Simulation summary

At the HSE06 level, Al on Ti's site next to F on O's site in rutile TiO2 [P42/mnm] (charge -1, spin 1/2, about C1 symmetry, nucleus: Ti with 6 O at 1.92 to 2.00 Å, 3.57 Å from the atom with the most spin, mean of 2 alike) (remark: hardly checked against measurements for such a metal; the orbital term is left out, and may be large) shows an A_dip(⁴⁷Ti) (A∥ = A_iso + 2A_dip) of -0.40 MHz.